formula & space group & system & method & remark & computed band gap energy Eg of the photodiode material [eV] \\
\hline
NaInS2 & R-3m & - & HSE06, with r2SCAN's spin-orbit correction & - & 2.81 \\
Na2ZnO2 & P2_1/c, No. 14 & - & HSE06, without spin-orbit coupling & - & 3.09 \\
CsBeSbSe3 & Cmc2_1, No. 36 & - & HSE06, with r2SCAN's spin-orbit correction & - & 1.14 \\
Mg2ZnTe3 & Cc, No. 9 & wavelength: 355, thickness: 2000, diameter: 80, bias: 5, gap: HSE06, bands: semilocal, hole mobility: 270 & HSE06, with r2SCAN's spin-orbit correction & with an input set by hand & 2.68 \\
Ba4Ge2Te5Se3 & P1, No. 1 & - & HSE06, with r2SCAN's spin-orbit correction & - & 1.33 \\
YInSe3 & Pnma, No. 62 & wavelength: 980, thickness: 1500, diameter: 20, bias: 2, gap: HSE06, bands: hse06 & HSE06, with r2SCAN's spin-orbit correction & - & 1.18 \\
NaCl-type barium telluride & - & - & HSE06, with r2SCAN's spin-orbit correction & - & 2.08 \\
calcite-type ScBO3 & R-3c & - & HSE06, without spin-orbit coupling & - & 6.30 \\
K3BiO4 & P-1, No. 2 & - & HSE06, with r2SCAN's spin-orbit correction & - & 2.95 \\